First-principles data

compound	symmetry	theory	atomic volume [Å^3/atom]
ordered InSe0.5S0.5	No. 31	HSE06	27